First-principles data

compound	symmetry	method	remark	result
Ta3AlC2 MAX phase	-	r2SCAN+SOC	The undoped crystal's own electrons and holes change the coefficient by 10 μV/K or more up to 10²⁰ per cm³ at 300 K, up to 10²¹ at 600 K and up to 10²¹ at 900 K, and the second set's often at heavier doping and lower temperature too. Those values, of which some even have their sign reversed, hang on the overlap, and on giving electrons and holes the same relaxation time. r2SCAN can close a real gap. HSE06 gives these bands no gap	thermopower S (undoped, T = 300 K) -14 μV/K; thermopower S (undoped, T = 600 K) -15 μV/K; thermopower S (undoped, T = 900 K) -14 μV/K
C11b MoSi2	-	r2SCAN+SOC	The undoped crystal's own electrons and holes change the coefficient by 10 μV/K or more up to 10²¹ per cm³ at 300 K, up to 10²¹ at 600 K and up to 10²¹ at 900 K, and the second set's often at heavier doping and lower temperature too. Those values hang on the overlap, and on giving electrons and holes the same relaxation time. HSE06 gives these bands no gap	undoped thermopower at 300 K with ∇T along a 9 μV/K; undoped thermopower at 600 K with ∇T along a 18 μV/K; undoped thermopower at 900 K with ∇T along a 27 μV/K; Seebeck coefficient Sc of the undoped material at 300 K -12 μV/K; Seebeck coefficient Sc of the undoped material at 600 K -24 μV/K; Seebeck coefficient Sc of the undoped material at 900 K -35 μV/K
Bi2Sn5S8	P-3m1	r2SCAN+SOC	The undoped crystal's own electrons and holes change the coefficient by 10 μV/K or more up to 10²⁰ per cm³ at 300 K, up to 10²⁰ at 600 K and up to 10²⁰ at 900 K, and the second set's often at heavier doping and lower temperature too. Those values hang on the overlap, and on giving electrons and holes the same relaxation time. r2SCAN can close a real gap. HSE06 gives these bands no gap	undoped thermopower at 300 K with ∇T along a 10 μV/K; undoped thermopower at 600 K with ∇T along a 36 μV/K; undoped thermopower at 900 K with ∇T along a 46 μV/K
TeSe2	R-3m	HSE06+SOC	-	undoped thermopower at 300 K with ∇T along a -317 μV/K; undoped thermopower at 600 K with ∇T along a -132 μV/K; undoped thermopower at 900 K with ∇T along a -80 μV/K; Seebeck coefficient Sc of the undoped material at 300 K -59 μV/K; Seebeck coefficient Sc of the undoped material at 600 K -22 μV/K; Seebeck coefficient Sc of the undoped material at 900 K 20 μV/K